rev-vdW-DF2 run on subsurface interstitial Cl under the Al-terminated NiAl(100) surface, 1.5 Cl atoms/nm², most stable site 2.15 to 4.3 Å deep (remark: a host atom moved far off its site; metastable, as a structure with a displaced host atom lies over 1 eV lower) finished: height of Cl above the clean surface's top atoms = -3.85 Å, distance from Cl to the nearest Ni = 2.13 Å, distance from Cl to the nearest Al = 2.28 Å, Bader charge of Cl = -1.02 e